Calculated properties

With HSE06-D3(BJ)//r2SCAN+rVV10, we obtain for the reaction phenol → OPh* + H* (by O-H scission, opening one of the surface's Si-O bonds) on amorphous SiO2 with 4.1 OH per nm² (1.45 nm² cell) (remark: r2SCAN+rVV10 missed its lab check on barriers; a lower path may exist; one patch of a glass that a learned potential made; the slab has a lower form) a TS energy relative to separated reactants of 0.48 eV.